Calculated properties

Boltzmann equation in r2SCAN gives CaTm2O4 in Fd-3m, #227 a wave-like tunneling fraction of the lattice thermal conductivity at 600 K from the Boltzmann transport equation with r2SCAN of 7.29 %, a r2SCAN Boltzmann-transport lattice thermal conductivity anisotropy (highest/lowest direction) at 600 K of 1.00, a smallest eigenvalue of the κL tensor at 600 K (r2SCAN-BTE) of 7.19 W m⁻¹ K⁻¹, an average frequency-normalised phonon linewidth at 600 K (Boltzmann transport, r2SCAN) of 3.72 % and a κl,avg at T = 600 K (r²SCAN) of 7.19 W m⁻¹ K⁻¹.
Boltzmann equation in r2SCAN gives CaAl2O4 in P21/m, #11 a wave-like tunneling fraction of the lattice thermal conductivity at 600 K from the Boltzmann transport equation with r2SCAN of 11.42 %, a r2SCAN Boltzmann-transport lattice thermal conductivity anisotropy (highest/lowest direction) at 600 K of 1.92, a smallest eigenvalue of the κL tensor at 600 K (r2SCAN-BTE) of 5.63 W m⁻¹ K⁻¹, an average frequency-normalised phonon linewidth at 600 K (Boltzmann transport, r2SCAN) of 2.46 % and a κl,avg at T = 600 K (r²SCAN) of 8.06 W m⁻¹ K⁻¹.
Boltzmann equation in r2SCAN gives Y4Zr3O12 in P-1, #2 a wave-like tunneling fraction of the lattice thermal conductivity at 600 K from the Boltzmann transport equation with r2SCAN of 24.02 %, a r2SCAN Boltzmann-transport lattice thermal conductivity anisotropy (highest/lowest direction) at 600 K of 1.31, a smallest eigenvalue of the κL tensor at 600 K (r2SCAN-BTE) of 3.01 W m⁻¹ K⁻¹, an average frequency-normalised phonon linewidth at 600 K (Boltzmann transport, r2SCAN) of 4.65 % and a κl,avg at T = 600 K (r²SCAN) of 3.44 W m⁻¹ K⁻¹.
Boltzmann equation in r2SCAN predicts that MgZrO3 in R3c, #161 has a wave-like tunneling fraction of the lattice thermal conductivity at 600 K from the Boltzmann transport equation with r2SCAN of 12.34 %, a r2SCAN Boltzmann-transport lattice thermal conductivity anisotropy (highest/lowest direction) at 600 K of 1.06, a smallest eigenvalue of the κL tensor at 600 K (r2SCAN-BTE) of 4.94 W m⁻¹ K⁻¹, an average frequency-normalised phonon linewidth at 600 K (Boltzmann transport, r2SCAN) of 3.63 % and a κl,avg at T = 600 K (r²SCAN) of 5.04 W m⁻¹ K⁻¹.
Boltzmann equation in r2SCAN gives Sc3AlO6 in R-3, #148 a wave-like tunneling fraction of the lattice thermal conductivity at 600 K from the Boltzmann transport equation with r2SCAN of 14.00 %, a r2SCAN Boltzmann-transport lattice thermal conductivity anisotropy (highest/lowest direction) at 600 K of 1.15, a smallest eigenvalue of the κL tensor at 600 K (r2SCAN-BTE) of 7.43 W m⁻¹ K⁻¹, an average frequency-normalised phonon linewidth at 600 K (Boltzmann transport, r2SCAN) of 2.70 % and a κl,avg at T = 600 K (r²SCAN) of 8.16 W m⁻¹ K⁻¹.
Boltzmann equation in r2SCAN predicts that La2SiP in Cmcm has a wave-like tunneling fraction of the lattice thermal conductivity at 600 K from the Boltzmann transport equation with r2SCAN of 2.36 % and an average frequency-normalised phonon linewidth at 600 K (Boltzmann transport, r2SCAN) of 2.34 %.
Boltzmann equation in r2SCAN predicts that Sc4Hf3O12 in P-1, #2 has a wave-like tunneling fraction of the lattice thermal conductivity at 600 K from the Boltzmann transport equation with r2SCAN of 52.00 %, a r2SCAN Boltzmann-transport lattice thermal conductivity anisotropy (highest/lowest direction) at 600 K of 1.20, a smallest eigenvalue of the κL tensor at 600 K (r2SCAN-BTE) of 1.79 W m⁻¹ K⁻¹, an average frequency-normalised phonon linewidth at 600 K (Boltzmann transport, r2SCAN) of 7.30 % and a κl,avg at T = 600 K (r²SCAN) of 1.94 W m⁻¹ K⁻¹.
Boltzmann equation in r2SCAN gives SrCeO3 in R3c, #161 a wave-like tunneling fraction of the lattice thermal conductivity at 600 K from the Boltzmann transport equation with r2SCAN of 23.06 %, a r2SCAN Boltzmann-transport lattice thermal conductivity anisotropy (highest/lowest direction) at 600 K of 1.23, a smallest eigenvalue of the κL tensor at 600 K (r2SCAN-BTE) of 1.87 W m⁻¹ K⁻¹, an average frequency-normalised phonon linewidth at 600 K (Boltzmann transport, r2SCAN) of 7.93 % and a κl,avg at T = 600 K (r²SCAN) of 2.16 W m⁻¹ K⁻¹.
Boltzmann equation in r2SCAN predicts that SrSc2O4 in Cmcm has a wave-like tunneling fraction of the lattice thermal conductivity at 600 K from the Boltzmann transport equation with r2SCAN of 15.17 %, a r2SCAN Boltzmann-transport lattice thermal conductivity anisotropy (highest/lowest direction) at 600 K of 1.56, a smallest eigenvalue of the κL tensor at 600 K (r2SCAN-BTE) of 3.49 W m⁻¹ K⁻¹, an average frequency-normalised phonon linewidth at 600 K (Boltzmann transport, r2SCAN) of 4.52 % and a κl,avg at T = 600 K (r²SCAN) of 4.3 W m⁻¹ K⁻¹.
Boltzmann equation in r2SCAN gives Al2MoO6 in P42/mnm, #136 a wave-like tunneling fraction of the lattice thermal conductivity at 600 K from the Boltzmann transport equation with r2SCAN of 20.65 %, a r2SCAN Boltzmann-transport lattice thermal conductivity anisotropy (highest/lowest direction) at 600 K of 1.15, a smallest eigenvalue of the κL tensor at 600 K (r2SCAN-BTE) of 5.04 W m⁻¹ K⁻¹, an average frequency-normalised phonon linewidth at 600 K (Boltzmann transport, r2SCAN) of 5.03 % and a κl,avg at T = 600 K (r²SCAN) of 5.55 W m⁻¹ K⁻¹.
Boltzmann equation in r2SCAN predicts that Lu2Si2O7 in P43212, #96 has a wave-like tunneling fraction of the lattice thermal conductivity at 600 K from the Boltzmann transport equation with r2SCAN of 16.21 %, an average frequency-normalised phonon linewidth at 600 K (Boltzmann transport, r2SCAN) of 2.83 % and a κl,avg at T = 600 K (r²SCAN) of 3.39 W m⁻¹ K⁻¹.
Boltzmann equation in r2SCAN gives Ca3Ga4O9 in Cmm2, #35 a wave-like tunneling fraction of the lattice thermal conductivity at 600 K from the Boltzmann transport equation with r2SCAN of 59.00 % and an average frequency-normalised phonon linewidth at 600 K (Boltzmann transport, r2SCAN) of 6.50 %.
Boltzmann equation in r2SCAN gives CaFe2O4-type SrY2O4 a wave-like tunneling fraction of the lattice thermal conductivity at 600 K from the Boltzmann transport equation with r2SCAN of 26.45 %, a r2SCAN Boltzmann-transport lattice thermal conductivity anisotropy (highest/lowest direction) at 600 K of 2.11, a smallest eigenvalue of the κL tensor at 600 K (r2SCAN-BTE) of 1.68 W m⁻¹ K⁻¹, an average frequency-normalised phonon linewidth at 600 K (Boltzmann transport, r2SCAN) of 5.56 % and a κl,avg at T = 600 K (r²SCAN) of 2.34 W m⁻¹ K⁻¹.
Boltzmann equation in r2SCAN gives rock-salt SrO a wave-like tunneling fraction of the lattice thermal conductivity at 600 K from the Boltzmann transport equation with r2SCAN of 3.04 %, a r2SCAN Boltzmann-transport lattice thermal conductivity anisotropy (highest/lowest direction) at 600 K of 1.00, a smallest eigenvalue of the κL tensor at 600 K (r2SCAN-BTE) of 5.91 W m⁻¹ K⁻¹, an average frequency-normalised phonon linewidth at 600 K (Boltzmann transport, r2SCAN) of 6.84 % and a κl,avg at T = 600 K (r²SCAN) of 5.91 W m⁻¹ K⁻¹.